Calculations on the reaction AlCl3 → AlCl2* + Cl* (dissociative adsorption) on clean (0001) surface of Ru (1.01 nm² cell) with r²SCAN+rVV10 (remark: this method missed its lab check on barriers; a barrierless path may exist) yield an E_a (relative to the adsorbed state) of 0.03 eV, a TS energy vs. separated reactants of -2.60 eV and a reverse activation barrier E_a(rev) of 0.31 eV.

Calculations on the gas-phase dissociative ionization e⁻ + MoOBr4 → MoBr4 + O⁺ + 2 e⁻ with B2GP-PLYP-D3(BJ)//ωB97X-D3(BJ) (remark: not checked against measurements) yield a thermodynamic threshold energy at 0 K of 18.64 eV.

Calculations on dissociative electron attachment to gas-phase InH₂(NH₂) producing InH₂⁻ and NH₂ with CCSD(T)//ωB97X-D3(BJ) (remark: not checked against measurements) yield a thermodynamic threshold energy at 0 K of 1.91 eV.

Calculations on a Ga atom (bonded to 5 O; 3.55 Å from the defect) at interstitial H (charge -1; as H on metal; nearest metals In at 1.8 Å, In at 2.0 Å, In at 3.0 Å, Ga at 3.0 Å and Zn at 3.2 Å) in non-crystalline In–Ga–Zn oxide with [In]:[Ga]:[Zn] = 2:1:2 with r²SCAN (remark: such values missed their lab check; a learned potential made the glass; usually not the lowest form at this charge) yield a gallium-71 quadrupolar coupling C_Q of 12.1 MHz and an electric field gradient asymmetry parameter of 0.33.

With r²SCAN+rVV10, we obtain for the ligand transfer F* + Si(CH3)4 → CH3* + SiF(CH3)3, which hands CH3 to a top Al atom (originally bonded to 3 O and 3 F) on fluorinated α-phase Al₂O₃(0001) with 15.3 F per square nanometre (1.37 nm² cell) (remark: not checked against measurements; a surface atom is also pulled from its site) a reaction energy with products still adsorbed, relative to the separated reactants of 1.84 eV.

Calculations on the aqueous Si–Ge oxidation reaction between HOCl and the Si(GeH₃)(OH)₂–GeH₃ molecular cluster model of SiGe (3 further explicit waters, etchant at 1 mol/L, multistep oxidation) with B3LYP-D4/C-PCM (remark: this method missed its lab check; ωB97M-V's barriers for Ge and SiGe are far above those from measured etch rates) yield a Gibbs free energy increase at 25 °C between the two points that define the ωB97M-V barrier of 68.5 kJ mol⁻¹.

Calculations on aqueous [Ni(NH3)3(H2O)3]²⁺ (octahedral, triplet) with B3LYP-D4/C-PCM with 12 explicit outer waters yield a mean length of the Ni–ammine bonds of 2.103 Å, an average Ni–OH₂ bond length of 2.158 Å, a number of hydrogen bonds donated to outer-sphere water molecules of 7 and a number of H-bonds accepted by the solute from the outer waters of 3.

Calculations on a free-standing (100) film of 6 cation layers cut from non-polar orthorhombic (Pbcn) HfO2 (indexed on a 4.9 × 5.7 × 5.2 Å cell, at -3% biaxial strain, bare) with r²SCAN+rVV10 (remark: not checked against measurements; the film left that phase as it relaxed, and what it became depends on the search) yield an average cation Bader charge in cation layer 1 from the surface (averaged over both surfaces) of 2.58 e, an average cation Bader charge in cation layer 2 from the surface (averaged over both surfaces) of 2.64 e and an average cation Bader charge in cation layer 3 from the surface (averaged over both surfaces) of 2.65 e.

With LAK on r²SCAN geometries, we obtain for an O vacancy holding one H (charge 0; as H on metal; the missing O was bonded to 1 In and 2 Ga; nearest metals Ga at 1.8 Å, Ga at 2.0 Å, In at 2.1 Å, Ga at 3.6 Å and Ga at 3.6 Å) in amorphous In-Ga oxide (In:Ga = 1:5) (remark: not checked against measurements; a learned potential made the glass; it may ionize in a larger cell; this form is never the stable one in HSE06) a standard deviation σ of the entire In, Ga and H hyperfine pattern in ESR of 165.2 mT, an rms width of the whole ESR spectrum from In, Ga and H hyperfine coupling with the dominant nucleus omitted of 22.4 mT and a spin participation number divided by the number of atoms in the cell (N ≈ 180) of 0.022.

With r²SCAN, we obtain for wurtzite Al0.67Sc0.33N with B on 8.33% of the cation sites ((0001) film at -3% biaxial strain, one quasi-random Al28Sc16B4N48 cell, single domain) (remark: not checked against measurements) a piezoelectric tensor component e33 of 1.49 C m⁻², a piezoelectric tensor component e31 of -0.69 C m⁻², a piezoelectric tensor component e15 of -0.47 C m⁻² and a clamped-film piezoelectric coefficient e31,f of -1.44 C m⁻².

Calculations on RuLaSi₃ [I4mm] (r2SCAN structure) with r²SCAN with spin–orbit coupling yield an areal ballistic conductance for transport normal to the (001) plane of 0.527 ×10¹⁵ S/m², an areal ballistic conductance for transport normal to the (100) plane of 0.392 ×10¹⁵ S/m², an areal ballistic conductance for transport normal to the (110) plane of 0.376 ×10¹⁵ S/m², an areal ballistic conductance for transport normal to the (101) plane of 0.420 ×10¹⁵ S/m² and an areal ballistic conductance for transport normal to the (111) plane of 0.394 ×10¹⁵ S/m².

With r²SCAN, we obtain for germanium [Fd3̄m] (in tension along [210], other stresses relaxed) (remark: on a k-mesh that may miss the band edges) a calculated band-gap energy at 0% tensile elongation of 0.31 eV, a calculated band-gap energy at 1% tensile elongation of 0.21 eV, a calculated band-gap energy at 2.5% tensile elongation of 0.05 eV, a calculated band-gap energy at 5% tensile elongation of 0.00 eV, a calculated band-gap energy at 7.5% tensile elongation of 0.00 eV and a calculated band-gap energy at 10% tensile elongation of 0.00 eV.